Calculated properties

When the reaction O-H* + MoO2Cl2 → O-MoO2Cl* + HCl at a full inhibitor layer of butylphosphonic acid (bound by BuPO3H2 + OH* → PC4H10O3* + H2O; 3.4 per nm²) on amorphous SiO<sub>2</sub> with 4.1×10¹⁴ OH/cm² (supercell area of 1.45 nm²) is calculated with ωB97M-V//r2SCAN+rVV10 (remark: not checked against measurements; an unconfirmed saddle; one patch of a glass that a learned potential made; the slab has a lower form), the E<sub>TS</sub> relative to the separated reactants is 1.10 eV and the barrier height measured from the adsorbed state is 2.04 eV.